Crystal	Symmetry	Case	Theory	Remark	Result
Si$_5$CSn$_4$	#160	(11$\bar{2}$0) biaxial strain, ε = +0.5%	optPBE-vdW	-	density of electronic states g(E) within roughly 0.2 eV on either side of the Fermi level 0.079 states/eV per atom
Pd$_3$Co$_5$	#160	ferromagnetic order	r2SCAN	-	density of electronic states g(E) within roughly 0.2 eV on either side of the Fermi level 0.842 states/eV per atom; electron spin polarization in an energy window around E$_F$ -66.77 %; largest single-site spin moment (m$_{max}$) 2.159 μB
WIrNi2	I4/mmm	-	LDA	doubtful: the average over energy may be far from the value at the Fermi level itself, and can even change the other way	density of electronic states g(E) within roughly 0.2 eV on either side of the Fermi level 0.796 states/eV per atom
Cu$_2$CaSi$_2$	#139	-	OFR2	-	density of electronic states g(E) within roughly 0.2 eV on either side of the Fermi level 0.304 states/eV per atom